Q: What does PBEsol+SOC give for a free-standing 2D crystal of ordered In0.5Ga0.5S (remark: doubtful)?
A: The E_vac − E_CBM is 4.53 eV.

Task: estimate the DFT (PBEsol) result for the europium platinum aluminum germanide EuPtAlGe2 in Imm2.
Answer: formation enthalpy -0.79 eV/atom

Q: What does DFT (PBEsol) give for MgCdHF3 in Cmcm (at a pressure of 3 GPa)?
A: The longest H bond length in the first coordination shell is 1.760 Å and the volume change is -3.769 %.

Q: What does HSE06@PBE give for ordered Ge0.75Si0.25O2 in P2?
A: The calculated band gap is 3.90 eV.